DFT results

bcc Mo Σ3(110) twist GB with C solute, solute in interstitial positions, 4.75 per nm² of boundary area
functional: DFT (r2SCAN)
shortest C-Mo distance: 2.07 Å
Bader charge of the C solute: -1.48 e
expansion normal to the boundary, relative to the clean one: 0.22 Å